Simulation summary

cyclo[C(C)CCHC(CC)CHCH] adsorbed on Ru(0001) | optB88-vdW//rev-vdW-DF2 (remark: the same calculation in rev-vdW-DF2 missed its lab check) | formation energy (against CH4(g) and H2(g)) 10.32 eV